DFT results

[DFT (r2SCAN)] GaN, Na at the Ga position, charge -1, Cs but nearly C3v symmetry: average Na–N bond length over 4 bonds to the defect Na = 2.197 angstrom, net integrated spin magnetization = 1 μB